formula  case  functional  ionisation energy [eV]
C<sub>3</sub>NH<sub>5</sub>I  two-dimensional crystal, lattice parameters set to C<sub>3</sub>NH<sub>5</sub>Br values  HSEsol  7.14